H_i in amorphous InGaZnO4 generated with a cooling rate of 270 K/ps, 168-atom supercell, sample 5, EF at the CBM, referenced to ½H2 by HISS (remark: a learned potential made the glass; not checked against measurements) => minimum formation energy among the sites for charge +1 -0.67 eV, lowest formation energy over sites at charge -1, considering only hydride configurations at -1 -0.28 eV